DFT results

tetragonal Al3Co2Ni (P4/mmm, tetragonal), neutral aluminum-site vacancy (next to 4 Co and 4 Ni), 24-atom cell, from the pure elements
functional: LDA
remark: doubtful: it includes the strain energy of another functional's geometry
E_f: 3.19 eV

monoclinic IrO4Ta (C2/m, monoclinic), (100) slab, 11.9 Å film
functional: HSE06
electron affinity (EA): 4.74 eV

CoPt8 (I4/mmm), (110) surface, 5.8 Å film
functional: PBEsol
magnetization M: 0.38 μB/atom

tetragonal Cu2MoNi (P4mm, tetragonal), (110) slab, 7.3 Å film
functional: MS-PBEl
remark: doubtful: it includes the strain energy of another functional's geometry
γ_surf: 2.20 J m-2

half-Heusler GePtTi, magnesium replacing platinum, 1 in 8
functional: PBEsol
total spin magnetic moment of the cell: 2 μB
maximum local spin moment: 0.370 μB

tetragonal Ir5Nb4V (P4/mmm, tetragonal)
functional: HSE06
calculated VBM–CBM gap: 0.00 eV

FeCoMn4 (P21/m)
functional: PBEsol+DMFT
calculated VBM–CBM gap: 0.00 eV

L10 CoNi
functional: PBEsol
lattice parameter along the a axis: 2.424 angstrom
unit cell dimension c: 3.534 angstrom
crystal density: 9.404 g cm⁻³
nearest-neighbor distance averaged over all atoms: 2.424 angstrom
shortest nearest-neighbor distance: 2.424 angstrom

Zr3S (Cmcm), Cl substituting for S, 1 in 6
functional: LDA
density of states N(E) averaged over approximately EF ± 0.4 eV: 0.759 states/eV per atom

CoPtCu (I4mm)
functional: PBEsol
density of states N(E) averaged over approximately EF ± 0.2 eV: 0.916 states/eV per atom
Fermi-surface average of vF: 3.377 10⁵ m/s
spin polarisation in the vicinity of the Fermi level: -61.30 %
G_Hill: 95.95 GPa
Young's modulus (Voigt–Reuss–Hill average): 251.1 GPa
elastic modulus C11: 384.0 GPa

hexagonal CdO (cadmium monoxide) (P63/m, hexagonal), (0001) slab, 7.4 Å film
functional: vdW-DF2
remark: doubtful: it includes the strain energy of another functional's geometry
γ_surf: 0.69 J m-2
lab value: CdO (Fm-3m): mean surface energy = 0.5 J/m² (rough surface enthalpy from heat of dissolution of powder, heat of solution calorimetry)

orthorhombic Ge2TiZr3 (Fmm2, orthorhombic)
functional: r2SCAN
average nearest-neighbor distance around Ti (CN = 15): 3.196 angstrom

trigonal Al3As4Ga (P3m1, trigonal), neutral aluminum antisite on the arsenic site (site 4 of 4), 32-atom cell
functional: PBEsol
maximum local spin moment: 0.007 μB

Ba2MgCu3As4 (P-4m2), neutral As-on-Cu antisite (4-fold site), 30-atom cell
functional: r2SCAN
mean outward NN displacement Δr around the defect: 0.218 angstrom
largest displacement of a host atom: 0.276 angstrom

monoclinic Ge3Si (P21/m, monoclinic), antimony replacing germanium (site 4 of 6), 1 in 24
functional: LDA
remark: doubtful: it includes the strain energy of another functional's geometry
substitutional energy: 0.75 eV

rhombohedral Bi2Se3 (dibismuth triselenide) (R-3c, rhombohedral)
functional: MS-PBEl
remark: doubtful: it includes the strain energy of another functional's geometry
ΔHf: -0.25 eV/atom
lab value: Bi2Se3 (R-3m): formation enthalpy = -140.2 kJ/mol